Computed values

compound & space group & case & method & ionization potential (IP) [eV] & experiment \\
\hline
wurtzite InAs & P63mc & (10-10) surface, 15.1 Å film & DFT (LDA) & 5.07 & InAs (F-43m): ionisation energy 5.31 eV (photothreshold) \\